{"compound": "the reaction CHCHCH* → C2H2* + CH* on Ir(100)", "method": "RPBE//rev-vdW-DF2", "activation energy (Ea) relative to the adsorbed reactant state [eV]": 0.99}
{"compound": "the reaction Mo(CH2CHCH2)Cp(CO)2* → Mo(CH2CHCH2)Cp(CO)* + CO* on Mo(110) precovered with 11.4 O per nm²", "system": "1.75 nm² cell", "method": "rev-vdW-DF2", "remark": "this method missed its lab check on clean surfaces' barriers; the layer rearranges into a higher form than its reference, and a lower one may exist; the layer has a lower arrangement that the search missed; only an estimate, as no saddle converged", "activation energy (Ea) relative to the adsorbed reactant state [eV]": 1.12}